Computed values

formula	space group	functional	calculated excess of the least direct gap over the band gap by DD-RSH-CAM [eV]
K₆Ni₃Sb₂P₄	#63	DD-RSH-CAM with spin-orbit coupling	0.37